compound  space group  functional  E_latt from CCSD(T) [kJ/mol]
carbon disulfide  No. 64  CCSD(T) on pairs of molecules (with Hartree-Fock, MP2 and D4 for the rest)  41.9